| crystal | space group | functional | result |
|---|---|---|---|
| rhombohedral ordered CdSe0.75S0.25 | R3m | DFT-r2SCAN | formation enthalpy -0.77 eV/atom |
| orthorhombic BaHgS2 | Pmc2_1 | DFT-HSE06 | calculated minimum vertical gap between the valence and conduction bands 2.03 eV; calculated E_g^SOC 1.95 eV |
| monoclinic ordered AgGaTe0.5Se1.5 | C2 | DFT-HSE06 | formation enthalpy -0.53 eV/atom |
| monoclinic Al3Se2S2 | C2/m | DFT-r2SCAN | net magnetic moment μ 0.00 μ_B/atom |